[rev-vdW-DF2] 4H-SiC(0001), with one OH on each top Si atom, ordered monolayer of the aminosilane C6H17NSi (O-H* + R-SiMe2(NMe2) → O-SiMe2R* + HNMe2, R = ethyl), grafting density 2.04 molecules/nm², 1 per simulation cell (remark: on the hexagonally stacked one of this polytype's two terraces): mean count of surface attachment bonds = 1 per molecule, adsorbate silicon to surface oxygen bond length = 1.68 angstrom
[rev-vdW-DF2] bare (100)-oriented TiN surface, ordered monolayer of the carboxylic acid C7HF5O2 (R-COOH → RCOO* + ½ H2, R = pentafluorophenyl), grafting density 3.2 molecules/nm², 2 per simulation cell: mean count of surface attachment bonds = 2.5 per molecule, average length of the bonds between the molecule's oxygen and surface titanium = 2.10 angstrom, adsorbate fluorine to surface titanium bond length = 2.37 angstrom
[rev-vdW-DF2] bare Ni(111), ordered monolayer of the phosphonic acid C12H11O3P (R-PO(OH)2 → RPO3H* + ½ H2, R = biphenyl-4-yl), 3.85 molecules per nm², 2 per cell: mean count of surface attachment bonds = 3 per molecule, average length of the bonds between the molecule's oxygen and surface nickel = 2.08 angstrom
[rev-vdW-DF2] bare RuAl(110), ordered monolayer of the phosphonic acid C6H2F5O3P (R-PO(OH)2 → RPO3H* + ½ H2, R = pentafluorophenyl), 2.66 molecules per nm², 1 per cell (remark: r2SCAN+rVV10's magnetism here may be an artefact): mean count of surface attachment bonds = 2 per molecule, average length of the bonds between the molecule's oxygen and surface ruthenium = 2.17 angstrom